{"compound": "a-InGaZnO (In:Ga:Zn = 4:2:3) with one O atom replaced by F", "system": "charge -1, as a fluoride ion, with two electrons trapped near it, with F bonded to Ga at 2.01 Å, In at 2.30 Å, In at 2.32 Å", "method": "DFT (r2SCAN)", "remark": "a learned potential made the glass; in a larger cell the conduction band may take its electrons", "ω_max of the defect (harmonic, host fixed) [1/cm]": 363, "Bader charge on that F atom [e]": -0.81}
{"compound": "rock salt-type GaN:Zn,Nb (33.3% Zn, 16.7% Nb, relative to all cations)", "system": "zero pressure, one Ga24Zn16Nb8N48 SQS", "method": "r²SCAN+rVV10", "cell volume normalised by the number of cation sites [Å³]": 19.94}
{"compound": "hydroxylated tetragonal SrTiO3(001), SrO-ended, with 3.3 OH that bridge two Sr and 3.3 lattice OH per nm²", "system": "band of the skeletal bend at OH bonded to two Sr and Ti (mixed with the skeletal bend at OH bonded to two Sr; 3 modes per cell), cell covering 1.2 square nanometres", "method": "r²SCAN+rVV10", "remark": "the real surface's full reconstruction is left out; less sure, as it couples to atoms that were held", "contribution of the assigned motion to the band [%]": 67}
{"compound": "α-quartz SiO2(0001) with 9.7 geminal silanols per nm²", "system": "ordered monolayer of the aminosilane C6H17NSi (O-H* + R-SiMe2(NMe2) → O-SiMe2R* + HNMe2, R = ethyl)", "method": "rev-vdW-DF2", "remark": "not checked against measurements; a small difference, which magnifies errors", "reaction energy per additional molecule as coverage goes from 1.95 to 2.44 nm⁻² (negative if favourable) [eV]": -0.7, "reaction energy per additional molecule as coverage goes from 2.44 to 3.25 nm⁻² (negative if favourable) [eV]": 0.7}
{"compound": "Si0.5Ge0.5(100)-(2×1), with one Cl on each dimer atom", "system": "etch step (*Ge)2(*SiCl)GeCl + Cl2(g) → (*Ge)2GeCl2 + *SiCl2 (Cl2 breaking the Ge-Si dimer bond), at the Ge that starts bonded to Cl at 2.16, Ge at 2.44, Ge at 2.45 and Si at 2.47 Å, whose 2.47 Å bond breaks, 1.22 nm² cell", "method": "HSE06-D3(BJ)//r²SCAN+rVV10", "remark": "its k-points omit Γ, so the gap may be too wide; one random arrangement of the alloy", "calculated Eg of the thin slab before reaction, surface states included [eV]": 1.89, "E_HOMO (slab, before reaction, vs. vacuum) [eV]": -6.61, "pre-reaction lowest unoccupied energy level of the slab with respect to vacuum [eV]": -4.71, "calculated HOMO–LUMO gap of the thin slab with the reaction products adsorbed, including surface states [eV]": 1.91}
{"compound": "pristine Ru(0001)", "system": "ordered monolayer of the carboxylic acid C9H18O2 (R-COOH → RCOO* + ½ H2, R = octyl), molecules packed at 5.29 per nm², 1 to a cell", "method": "r²SCAN+rVV10 on rev-vdW-DF2 geometries", "remark": "not checked against measurements", "reaction energy per molecule relative to the uncoated surface and gas-phase molecules (negative = favorable) [eV]": -2.03, "Φ_bare [eV]": 5.17}
{"compound": "gas-phase reaction cyclo[C(CH3)(SiH3)CHCHCHCH] → cyclo[C(SiH3)CHCHCHCH] + CH3", "method": "ωB97M-V//PBE0-D3(BJ)", "remark": "not checked against measurements", "enthalpy change for the reaction at 298 K [kJ/mol]": 302.4}
{"compound": "neutral P atom interacting with a neutral Sc atom in vacuum", "system": "most stable electronic state found, E = 0 for the dissociated atoms", "method": "scalar-relativistic r²SCAN", "remark": "not checked against measurements", "interaction energy at a separation of 0.15 Å [eV]": 10955.8, "interaction energy at a separation of 0.2 Å [eV]": 6278.2, "interaction energy at a separation of 0.25 Å [eV]": 3989.1, "interaction energy at a separation of 0.3 Å [eV]": 2742.9, "interaction energy at a separation of 0.35 Å [eV]": 1884.6, "interaction energy at a separation of 0.4 Å [eV]": 1326.1}
{"compound": "As in place of one Ni atom in the top plane of the ferromagnetic Ni(111) surface", "method": "BEEF-vdW on rescaled rev-vdW-DF2 geometries", "remark": "the same calculation in rev-vdW-DF2 missed its lab check on pure metals", "formation energy of substitutional As on the Ni site relative to AsH3(g) − 3/2 H2(g) and ferromagnetic Ni(s) [eV]": -2.19, "seg. energy (ref. like site at depth 4.0 Å, negative favors this site) [eV]": -1.08}
{"compound": "O-vacancy center near the dielectric/semiconductor interface of HfO2/SiO2/s-Si0.5Ge0.5(001) (strained to Si)", "system": "0.1 Å into the amorphous SiO2 from interface 1, the upper (001) face of Si0.5Ge0.5 against SiO2, at a site bonded to 2 Si, Fermi level at the VBM of Si0.5Ge0.5, against O2 molecules", "method": "DFT (r2SCAN)", "remark": "one site in one model; not converged with the cell's size; not checked against measurements", "defect formation energy in charge state -2 [eV]": 7.83}
{"compound": "amorphous InGaZnO4 quenched at 3 K/ps", "system": "O atom (neighbours Zn at 2.14 Å (which has 4 O), In at 2.28 Å (6 O), In at 2.30 Å (6 O), In at 2.33 Å (6 O), In at 2.42 Å (6 O)), no defects, quench #4", "method": "r²SCAN ΔSCF", "remark": "not checked against measurements; a learned potential made the glass", "O 1s XPS binding energy shift vs. the mean over O atoms in the defect-free film [eV]": -0.36}
{"compound": "oxygen vacancy with 2 incorporated hydrogen atoms near the interface of amorphous SiO2 on amorphous InGaZnO4", "system": "in the amorphous SiO2, 5.6 Å away from interface 1", "method": "HISS", "remark": "one site in one model; the passivant doesn't stay bonded at the defect; includes a wider rearrangement of the stack; an unsure charge correction; not checked against measurements", "energy released on binding 2 free H atoms, for EF = E_VBM of amorphous InGaZnO4 [eV]": 11.90, "Eb relative to 2 free H atoms (positive if bound), EF at midgap of a-InGaZnO4 [eV]": 8.35}
{"compound": "•C≡Si_3 centre near the polar-face 4H-SiC/SiO2 interface", "system": "0.8 Å into the 4H-SiC from interface 2, the C face, (000-1), of 4H-SiC against SiO2, total charge 0, reaction: C• + H2 → C-H + H", "method": "DFT (r2SCAN)", "remark": "one path at one site in one model; the same calculation in HSE06 missed its lab check", "initial-state energy on the reaction path, measured from the bare neutral dangling bond and isolated H2 [eV]": 0.00, "ΔETS vs. DB⁰ + H2(g) [eV]": 0.66, "energy of the final state with respect to the neutral dangling bond plus free H2 [eV]": 0.22, "reaction energy at infinite separation of reactants and products [eV]": 0.29}
{"compound": "gaseous GaFBr", "system": "name: bromofluorogallium", "method": "ωB97M-V//ωB97X-D3(BJ)", "remark": "not checked against measurements", "vertical ionisation energy (VIE) [eV]": 9.53, "adiabatic ionisation energy [eV]": 8.43, "electron affinity (vertical) [eV]": 2.48, "adiabatic electron affinity (EA_a) [eV]": 3.08, "vertical photodetachment energy of the anion [eV]": 3.56}
{"compound": "bare C54-TiSi2(001)", "system": "reaction [C2H5O]* + HfCl4 → Cl* + [C2H5O]HfCl3 at a full inhibitor layer of ethanol (bound by EtOH → C2H5O* + H*; 5.1 per nm²), 1.57 nm² cell", "method": "optB88-vdW//r²SCAN+rVV10", "remark": "not checked against measurements; the slab has a lower form", "TS energy relative to separated reactants [eV]": 0.37, "activation barrier from the adsorbed state [eV]": 0.83, "ΔE_rxn (separated reactants → adsorbed products) [eV]": 0.34, "reaction energy to the fully separated products, referenced to the separated reactants [eV]": 0.25}
{"compound": "wurtzite GaN", "system": "Ge-on-N substitution (GeN), total spin moment of 2 μB in the +1 charge state and 1 μB in the 0 charge state", "method": "HISS", "remark": "such values missed their lab check", "Franck–Condon relaxation energy in charge state +1 after a vertical transition from charge state 0 [eV]": 0.58, "mean number of phonons emitted (Huang–Rhys factor) on relaxing in charge state +1 from the charge 0 geometry": 14, "effective phonon energy at charge +1, +1/0 configuration coordinate [meV]": 35, "Franck–Condon relaxation energy in charge state 0 after a vertical transition from charge state +1 [eV]": 0.63, "mean number of phonons emitted (Huang–Rhys factor) on relaxing in charge state 0 from the charge +1 geometry": 14, "effective phonon energy at charge 0, +1/0 configuration coordinate [meV]": 39}
{"compound": "orthorhombic ZrSi", "space_group": "Cmcm, No. 63", "system": "native Zr interstitial (Zr_i), with one silicon atom dislodged from its original site", "method": "DFT (r2SCAN)", "Ω_rel (supercell size: 192 sites) [Å³]": 34.5, "separation between the defect atom and its nearest Si neighbour [Å]": 2.49, "Bader charge of the Zr defect atom [e]": 0.65}
{"compound": "amorphous HfO2 with 5.0 HF nm⁻² adsorbed on the clean surface", "system": "simulation cell with a 1.20 nm² cross-section parallel to the surface", "method": "r²SCAN+rVV10", "remark": "a rebuilt layer, which a real surface needn't reach; from a provisional projection; one patch of a glass that a learned potential made", "average O-Hf back-bond ICOHP before surface modification (bonds that stay intact, surface O that receives 1 added H) [eV]": -6.20, "average O-Hf back-bond ICOHP after surface modification (unbroken bonds, surface O with 1 added H) [eV]": -3.95}
{"compound": "gas-phase ion-pair formation e⁻ + BMeCl → BMe⁺ + Cl⁻ + e⁻", "method": "PBE0-D3(BJ)//ωB97X-D3(BJ)", "remark": "not checked against measurements", "0 K thermochemical threshold energy [eV]": 9.38}
{"compound": "P-doped 4H-SiC (P6₃mc, 1.56% of Si sites substituted, 7.6×10²⁰ cm⁻³)", "system": "ordered neutral k-site dopants, 4 C neighbors, undoped-host lattice (r2SCAN), site sym. 3m, w/o SOC", "method": "HSE06 on r²SCAN geometries", "remark": "not checked against measurements", "calculated undoped host band gap [eV]": 3.136}
{"compound": "a-InGaZnO (In:Ga:Zn = 3:2:1) with one O atom replaced by N", "system": "Fermi level at the conduction band edge, reference states ½N2 and ½O2, oxygen site with original nearest neighbors Ga (1.84 Å) and In (2.08, 2.11 Å)", "method": "DD-PBE0", "remark": "a learned potential made the glass; not checked against measurements, and a related check on crystals missed; a single hole may be bound too weakly; one site in one model", "formation energy in charge state 0 [eV]": 4.62}
{"compound": "the gas-phase dissociative ionization e⁻ + GaMe2(vinyl) → GaMe2⁺ + C2H3 + 2 e⁻", "method": "r²SCAN-D4//ωB97X-D3(BJ)", "remark": "not checked against measurements", "0 K thermochemical threshold energy [eV]": 9.35}
{"compound": "the gas-phase ion-pair formation e⁻ + CF3COF → CF3CO⁺ + F⁻ + e⁻", "system": "parent molecule: trifluoroacetyl fluoride", "method": "ωB97M-V//ωB97X-D3(BJ)", "remark": "not checked against measurements", "0 K thermochemical threshold energy [eV]": 10.31}
{"compound": "the second intermediate in the aqueous cleavage of the Si-N bond of SiH2(NH2)-NHSiH3 (a cluster model of hydrogen-rich nitride or polysilazane) by HF", "system": "3 further explicit waters, etchant at 1 mol/L, associative path; at this point: adduct", "method": "B3LYP-D4/C-PCM", "Si–N distance to the leaving group [Å]": 2.046}
{"compound": "perovskite (CaTiO3)_8 containing 5 substitutional Zr at Ti positions", "system": "single SQS, zero stress, space group P1, pseudocubic axes with a ≤ b ≤ c", "method": "DFT (PBEsol)", "remark": "the same calculation in PBEsol on the r2SCAN+rVV10 structure missed its lab check", "electronic dielectric constant along a": 5.12, "clamped-ion permittivity along the b axis": 4.98, "electronic (ion-clamped) permittivity along c": 5.02}
{"compound": "monoclinic Nb6C5", "space_group": "C2/m, No. 12", "method": "r²SCAN+rVV10//rev-vdW-DF2", "remark": "not checked against measurements", "formation energy per atom [eV per atom]": -0.72}
{"compound": "BaTiO3 with the perovskite structure", "system": "pseudomorphic (111) layer, equibiaxial strain -2%, crystal symmetry R3m, pseudocubic axis convention a ≤ b ≤ c", "method": "DFT (LDA)", "remark": "the same calculation in r2SCAN+rVV10 missed its lab check; the cell is polar, so this may be a frozen ferroelectric's response; r2SCAN+rVV10 missed a lab check of how strain shifts anatase's soft mode", "soft-mode frequency along the a axis [1/cm]": 133, "b-axis soft-mode frequency [1/cm]": 133, "soft phonon frequency for polarization along c [1/cm]": 127, "soft-mode fraction of the ionic dielectric constant along a": 0.53, "soft-mode fraction of the ionic dielectric constant along b": 0.53, "soft-mode fraction of the ionic dielectric constant along c": 0.86}
{"compound": "charge-compensated Sc-doped tetragonal HfO2 (P42/nmc) with Sc on 6.25% of cation sites and vacancies on 1.56% of O sites", "system": "in-plane lattice fixed to the polar phase's (111) plane at -2% biaxial strain, most stable orientation of this phase, one Hf30Sc2O63 special quasirandom structure", "method": "DFT (PBEsol)", "remark": "not checked against measurements; the tetragonal cell is distorted, and is tetragonal only on average", "⟨ε∞⟩": 5.08}
{"compound": "dissociation of adsorbed N2H4 into adsorbed NH2NH and H on NH-precovered Rh(211) (9.4 NH per nm²)", "system": "1.07 nm² of surface per periodic cell", "method": "rev-vdW-DF2", "remark": "the surface itself rearranges", "N-H bond length in the transition state (breaking bond) [Å]": 1.81, "ν_imag of the transition state (magnitude, slab frozen) [1/cm]": 201, "net atomic Bader charges summed over the adsorbate in the transition state [e]": -0.09, "ΔZPE‡ (forward) [eV]": -0.18}
{"compound": "β-Si3N4", "space_group": "P63/m", "system": "Al on Si's site next to interstitial O, in its lowest form at each charge", "method": "hybrid DFT (HSE06)", "remark": "the supercell may bias an open shell's anisotropy; not checked against measurements", "slope of the defect formation energy versus biaxial strain in the (001) plane (tensile positive) for charge state 0 [meV/%]": -152, "lowest slope of formation energy vs. tensile strain among defect orientations, uniaxial stress along [100], charge 0 [meV/%]": -46, "dE_f/dε for uniaxial stress ∥ [100] (ε > 0 in tension, q = 0, max. over orientations) [meV/%]": -38}
{"compound": "Ti2PbC MAX phase", "system": "at the r2SCAN equilibrium geometry", "method": "DFT (r2SCAN)", "ρλ along the a axis at constant λ [×10⁻¹⁶ Ω m²]": 9.60, "(ρ₀λ)_c, constant mean free path [×10⁻¹⁶ Ω m²]": 35.2, "ρ0λ from the directionally averaged conductivity in the constant-mean-free-path approximation [×10⁻¹⁶ Ω m²]": 12.7}
{"compound": "SiMe2(NMe2)2 adsorbed on bare Cu2O(111)", "system": "adsorbed as the whole molecule, 0.81 per square nanometre", "method": "r²SCAN+rVV10", "remark": "not checked against measurements; the surface is metastable, as it has a lower form", "ΔE_ads (negative means binding) [eV]": -1.91}